First-principles data

Crystal	Space group	System	Functional	Calculated band gap [eV]
AgF4In	No. 88	-	HSE06	2.5
Ba2Nb3O10Rb	No. 1	-	DD-r²SCANH with spin-orbit coupling	4.1
Ca(N3)2	Fd-3m	-	HSE06	5.6
Na3VO4 (sodium orthovanadate)	No. 31	-	r2SCAN	4.5
CrSCl (chromium sulfide chloride)	No. 57	-	r²SCAN+rVV10	0.9
BCl6K3	No. 12	-	HSE06	4.2
LiTi	No. 221	no spin	PBE	0.0
BC4CoN4	No. 132	-	r2SCAN	1.4
BiKSn	No. 186	-	HSE06	0.1
BaAgTeF	P4/nmm	-	DD-r²SCANH with spin-orbit coupling	2.9
Bi4OSe2	No. 166	-	HSE06	0.0
AsHK2O4	No. 4	-	HSE06	5.7
BiLuO8Ta2	No. 3	-	an optimally tuned hybrid with spin-orbit coupling	4.3
K2PdCl6 (potassium hexachloropalladate(IV))	No. 128	-	PBE	1.3
Cd4Mg2Na3P5	No. 166	-	HSE06	0.8
AgLuTe2	No. 113	-	HSE06	1.4
Be4CMgN2	No. 166	-	HSE06	3.0
Ag2HgI2S	No. 20	-	r2SCAN	1.2
KLiPt	No. 194	-	HSE06	0.8
BaH2IN	No. 62	-	r²SCAN+rVV10	3.0
Pt2V	No. 63	-	PBEsol	0.0
CuNaS4Y2	No. 63	-	HSE06	1.9
MgZn3Se4	P-43m	-	HSE06	2.7
CoMn7O12	No. 15	-	r²SCAN+U	0.5